slab model of the monoclinic ZrO2 (011) surface (P21/c, free-standing, 6 cation layers), zero adsorbate coverage
functional: PBEsol in Quantum ESPRESSO on r2SCAN+rVV10 geometries
remark: not checked against measurements
surface energy (mean of both faces): 1.50 J/m²

polar o-phase (Pca21) Hf0.5Zr0.5O2 (101) film with 12 layers of metal ions and vacuum on both sides, P ∥ c, alternating Hf/Zr planes, 1 × (OH⁻ on the P+ face, H⁺ on the P− face) adsorbed per 37 Å²
functional: PBEsol on r2SCAN+rVV10 geometries
remark: not checked against measurements
surface energy (mean of both faces, relative to the crystal and free H2O at 0 K): 1.19 J/m²
energy relative to the bulk monoclinic (P21/c) phase and free H2O at 0 K: 283.8 meV per cation
energy of the crystal that it was cut from relative to the bulk monoclinic (P21/c) phase: 55.2 meV per cation
energy change from the bare film (per pair of charges put on the faces, taking up H2O, negative if favorable): -3.454 eV

a free-standing (111) film of 5 cation layers cut from polar orthorhombic (Pca21) HfO2, polar axis c, with 2 H2O taken up on each face and 1 × (H⁺ taken off on the positive face and H⁺ added on the negative face) per 45 Å² cell
functional: PBEsol on r2SCAN+rVV10 geometries
remark: not checked against measurements
surface energy (mean of both faces, relative to the crystal and free H2O at 0 K): 0.30 J/m²
energy relative to the bulk monoclinic (P21/c) phase and free H2O at 0 K: 144.3 meV per cation
energy of the crystal that it was cut from relative to the bulk monoclinic (P21/c) phase: 60.0 meV per cation
energy change from the bare film (per cell, taking up H2O, negative if favorable): -6.287 eV